Na<sub>2</sub>AcYSe<sub>4</sub> (#10), v<sub>Ac</sub><sup>×</sup> center, 32-site supercell, all Δμ = 0 relative to the elemental phases by GGA-PBEsol -> defect formation enthalpy ΔH<sub>f</sub> 8.48 eV